Simulation summary

r2SCAN run on Mo3Al (space group Pm-3n), Sc on Al's site, rich limits set by the pure elements or spontaneous vacancies, ignoring other compounds (remark: not checked against measurements) finished: solution energy of Sc under Mo-rich conditions, relative to bulk Sc = 0.83 eV, solution energy of Sc under Al-rich conditions, relative to bulk Sc = 1.86 eV